Calculated properties

Compound  Symmetry  System  Method  Remark  Result
RhIrMo4Nb2  Pm  -  HISS  -  computed band gap E_g 0.0 eV
PuTe (plutonium monotelluride)  Fm-3m  (110) surface, 8.7 Å slab  LDA  doubtful: it includes the strain energy of another functional's geometry  surface energy 1.1 J m-2
černýite (copper cadmium tin sulfide)  -  Ti(Cd) defect, on 1 of 4 sublattice sites  WC  -  computed energy of the lowest unoccupied state relative to the highest occupied state 0.000 eV
Cu2HgSiSe4  Pmn21  -  vdW-DF3-opt2  -  computed energy of the lowest unoccupied state relative to the highest occupied state 0.044 eV
LaIrGe  -  (001) film, about 10 Å thick (on the ordered crystal's own axes)  LDA  -  computed band gap E_g 0.0 eV
AuCuF5  C2/c  -  optB88-vdW  doubtful: the run may have ended in a false, metastable or unconverged electronic or spin state  largest single-site spin moment (m_max) 0.002 Bohr magnetons
HfTeSe4  C2/m  sheet, 1 layer  HSE03+SOC  -  computed direct gap E_g,dir 1.243 eV; hole effective mass (harmonic mean over directions) 0.264 m0
NbW2Mo  F-43m  Re substituting for W (next to 4 Mo and 4 W), 1 in 16  r2SCAN+SOC  -  mean density of states in a window of roughly ±0.4 eV centred on E_F 0.424 states/eV per atom
ScYCTe  P63mc  neutral Vac(Te) defect, 32 atoms per supercell, pure elements as reference  r²SCAN  -  formation enthalpy 3.0 eV
CuGdOSe  P4/nmm  As(Se) defect, on 1 of 8 sublattice sites  GGA-PBEsol  -  a-axis length 3.874 Å; cell length c 8.600 Å; average nearest-neighbor distance at the 4-coordinate dopant site 2.403 Å; change in average atomic volume 0.235 %
Co7Mn3  P4/mmm  (101) surface, 9.6 Å slab  GGA-PBEsol  not the ground state; doubtful  average nearest-neighbor distance 2.379 Å; slab thickness between the outermost nuclei 9.019 Å; shortest nearest-neighbor distance 2.326 Å
TaSi2C3  I-4m2  (100) surface, 9.5 Å slab  GGA-PBEsol  -  surface energy 2.0 J m-2
Cu2Ca3O4Cl2  I4/mmm  P(O) defect, x_P = 25%  LAK  -  mean density of states in a window of roughly ±0.4 eV centred on E_F 0.326 states/eV per atom
Sn2HfSiO8  I-4m2  neutral Vac(Sn) defect (8-fold site), simulation box of 48 atoms  r2SCAN-L  -  computed widest band gap in the vicinity of the Fermi level 2.130 eV; computed energy of the lowest unoccupied state relative to the highest occupied state 0.590 eV
PdRhScMg  -  (110) slab, ~11 Å thick, outermost Mg replaced by Li  HISS  -  electron work function 3.8 eV
Ga2In5PSb6  Cm  neutral Ga(In) defect (site 1 of 5), 42 atoms per supercell, pure elements as reference  GGA-PBEsol  -  formation enthalpy -0.1 eV
Cu2La2CaO6  I4/mmm  -  HSE  -  mean density of states in a window of roughly ±0.4 eV centred on E_F 0.117 states/eV per atom
Y2Ge2Bi  P4/mbm  neutral Vac(Ge) defect, simulation box of 30 atoms  HSE  -  mean density of states in a window of roughly ±0.4 eV centred on E_F 0.402 states/eV per atom
MnK2H6  Fm-3m  -  DD-r2SCANH  -  largest single-site spin moment (m_max) 3.392 Bohr magnetons
Cd8SeSTe6  Pm  -  PBEsol+D3(BJ)  -  hole effective mass (harmonic mean over directions) 0.138 m0
CoIr3Ni3Ru5  Imm2  -  PBEsol+DMFT  -  maximum long-time d-shell magnetic moment in the paramagnetic phase 0.709 Bohr magnetons; highest instantaneous on-site magnetic moment of the d electrons 1.626 Bohr magnetons; m*/m_band 1.431
Al4Pt2Rh  R-3m  (10-11) surface, 10.8 Å slab  r2SCAN+SOC  -  mean density of states in a window of roughly ±0.2 eV centred on E_F 0.168 states/eV per atom
Cs2RuO2Cl4  I4/mmm  -  MS-PBEl  -  hole effective mass (harmonic mean over directions) 4.320 m0
Ni3Pt3Fe4Mn2  P4mm  Cu(Ni) defect (site 3 of 3), x_Cu = 16.7%  GGA-PBEsol  -  a-axis length 2.658 Å; cell length c 21.20 Å; average nearest-neighbor distance at the 12-coordinate dopant site 2.563 Å; change in average atomic volume 0.434 %